Computed values

* rhombohedral ZnInGaO4 in R3m, Re at the Ga position: HSE06 shortest Re–O bond length, q = +1 1.90 Å, Δr(Re) from the lattice site, q = +1 0.16 Å, shortest Re–O bond length, q = 0 1.99 Å, Δr(Re) from the lattice site, q = 0 0.26 Å